Cu24Ge7Te (space group Imm2) by DFT-r2SCAN => theoretical band gap 0.00 eV
YPt2GaSi (space group P4/nmm) by DFT-r2SCAN => theoretical band gap 0.00 eV
YVO4 (space group I41/amd) by GW (G0W0 from r²SCAN) => theoretical band gap 5.20 eV [measured: band gap = 3.8 eV]
K2ZnZrSe4 (space group Cm) by DD-r²SCANH with spin-orbit coupling => theoretical band gap 1.74 eV
Zr7O2N6 (space group P63/mmc) by DFT-r2SCAN => theoretical band gap 0.00 eV
SrCeGd11Cu3O24 (space group P1) by DFT-HSE06 => theoretical band gap 2.36 eV
ThNH (space group R-3m) by DFT-HSE06 => theoretical band gap 2.67 eV
NaAlO2 (space group Cm) by DFT-HSE06 => theoretical band gap 4.62 eV
Sr3Pt2 (space group R-3) by r²SCAN+rVV10 => theoretical band gap 0.00 eV
InGa3Te4 (space group Pm) by r²SCAN+rVV10 => theoretical band gap 1.28 eV
Mg3Zr2Bi3 (space group P63/mcm) by r²SCAN+rVV10 => theoretical band gap 0.00 eV
Cs3LiGe4O10 (space group P-421m) by DFT-HSE06 => theoretical band gap 4.65 eV